DFT results

Compound & Space group & System & Method & Calculated smallest valence-to-conduction band gap at the same k-point [eV] & experiment \\
\hline
In3GaTeSe3 & P3m1, trigonal & uniaxial strain ε = +1% along [0001] & PBE+D3(BJ) & 0.403 & - \\
half-Heusler TaFeSb & - & - & GW (G0W0 from PBE) & 1.059 & - \\
Ag2AlInTe4 & I-4, tetragonal & - & HSE06@PBE & 1.391 & - \\
GeSi2O6 & C222, orthorhombic & - & HSEsol & 6.182 & - \\
antifluorite potassium hexachlorostannate & - & - & HSE06 & 3.729 & - \\
hexagonal sodium antimonide & - & pressure: 0.5 GPa & HSE06@PBE & 1.090 & Na3Sb (hexagonal, Na3As type, P63/mmc): band gap 1.1 eV (n-type) \\
GeSi5N8 & Pm & -1.5% uniaxial strain along [010] & PBE0@PBE & 6.395 & - \\
PbSnO2 & P4mm, tetragonal & - & GW (G0W0 from PBE) & 2.323 & - \\